Calculated properties

formula & symmetry & case & functional & remark & result \\
\hline
hexagonal Cu3Sn & No. 194 & Au replacing Sn, 16.7% Au doping & DFT-LDA & - & average DOS within approximately ±0.4 eV of the Fermi level 0.292 states/eV per atom \\
tetragonal La2Pt4GeSi3 & No. 115 & neutral antisite Pt on the Si sublattice (5-fold site), 30 atoms per supercell & DFT (r2SCAN) & - & average outward displacement of the defect's nearest neighbors 0.256 Å; max. displacement of host atoms 0.288 Å \\
monoclinic ordered WS1.5Te0.5 & No. 12 & ultrathin sheet, layer count 2 & r2SCAN+D3(BJ) & - & CBM effective mass 0.43 m_0 \\
hexagonal V4AuSiC2 & No. 187 & neutral antisite vanadium on the Au sublattice, 32 atoms per supercell, pure elements as reference & DFT (r2SCAN) & - & energy of formation 0.20 eV \\
LaAuAs & - & (11-20) slab, thickness ≈ 9 Å, indices referred to the ordered cell & hybrid DFT (HSE06) & - & work function Φ 4.15 eV \\
Sn2TiO4 & P42/mbc & As substituting for O (next to 1 Sn and 2 Ti), 1 in 16 & DFT (PBEsol) & doubtful & total spin magnetic moment of the cell 0.273 Bohr magnetons; maximum local spin moment 0.068 Bohr magnetons \\
orthorhombic Au3Al & No. 69 & - & LAK & - & average DOS within approximately ±0.4 eV of the Fermi level 0.264 states/eV per atom \\
tetragonal TaCo8 & No. 139 & (101) slab, t_film = 9.6 Å & DFT (r2SCAN) & - & surface energy 2.60 J/m^2 \\
monoclinic Cu6Pd2Sn3 & No. 12 & - & DFT-LDA & doubtful: it includes the strain energy of another functional's geometry & energy of mixing ΔE_mix (reference states: Pd8Sn3 and Cu8Sn3, both in space group C2/m) -38.06 meV per atom \\
triclinic Ag4Te11SI4 & No. 1 & middle impurity pair & DFT (r2SCAN) & - & pair association energy (negative favors association) -0.021 eV \\
monoclinic Ac2Cu2O5 & No. 12 & (001) slab, t_film = 9.8 Å & HISS & doubtful: it includes the strain energy of another functional's geometry & surface energy 1.45 J/m^2 \\
Pb4Se3Te & Cmmm & neutral Se vacancy (site 2 of 2), 32-atom cell & DFT (r2SCAN) & - & average outward displacement of the defect's nearest neighbors -0.048 Å; max. displacement of host atoms 0.185 Å \\
orthorhombic Mg8Ag2In & No. 44 & (010) slab, t_film = 7.1 Å & WC & doubtful: it includes the strain energy of another functional's geometry & surface energy 0.80 J/m^2 \\
rhombohedral Zr2InN & No. 166 & (11-20) slab, t_film = 8.1 Å & HSE12s & - & theoretical energy band gap 0.00 eV \\
cubic HgTl & No. 221 & (110) slab, t_film = 10.6 Å & HSE03+SOC & - & theoretical energy band gap 0.00 eV \\
monoclinic Al5NAs4 & No. 8 & - & hybrid DFT (HSE06) & - & theoretical maximum bandgap in the neighbourhood of the Fermi energy 1.321 eV; theoretical energy gap between occupied and unoccupied states 1.321 eV \\
YSc4N5 & R-3m & C substituting for N (site 1 of 3), 1 in 15 & DFT (PBEsol) & - & energy of substitution 4.30 eV \\
triclinic La3AuS6 & No. 2 & (110) slab, t_film = 10.7 Å & DFT (PBEsol) & doubtful: the cells may differ in a second way, such as a distortion that only some of them made, so their differences needn't come from the stated change & surface energy 0.58 J/m^2 \\
orthorhombic B5P2AsSb2 & No. 44 & - & DFT (PBEsol) & - & longitudinal sound velocity vl (polycrystalline) 7.535 km s⁻¹; polycrystalline transverse sound velocity 4.774 km s⁻¹; θD from elastic constants 644.6 K \\
tetragonal Pd4Si & No. 125 & (100) slab, t_film = 11.0 Å & optB86b-vdW & - & work function Φ 4.60 eV \\
tetragonal Ag5InSn & No. 123 & Ge replacing Sn, 1 out of 4 & DFT (r2SCAN) & - & average distance from the dopant site to its 8 nearest neighbors 2.707 Å; per-atom volume change ΔV/V0 -1.590 % \\
cubic dimanganese arsenide & No. 216 & (110) slab, t_film = 3.9 Å & DFT (PBEsol) & doubtful & work function Φ 4.38 eV \\
trigonal Fe5Ge & No. 164 & - & hybrid DFT (HSE06) & - & average DOS within approximately ±0.2 eV of the Fermi level 0.279 states/eV per atom; electron spin polarization in an energy window around EF -19.40 %; maximum local spin moment 2.958 Bohr magnetons \\
monoclinic Ba4AlInSn2As2 & No. 6 & - & MACE-MPA-0 (machine-learned potential) & - & atomic volume 37.6 Å3/atom \\